Ge₃Si (space group No. 115) by LDA (remark: doubtful: the gap is so narrow that the bands may be crossed or inverted) → calculated bandgap 0.14 eV
Al₃NPAs (space group No. 156) by r2SCAN → calculated bandgap 0.00 eV